Calculated properties

We ran DFT-PBEsol on PbSnSTe (R3m) (remark: doubtful: the gap is so narrow that the bands may be inverted) and found that its electron effective mass is 0.12 mₑ.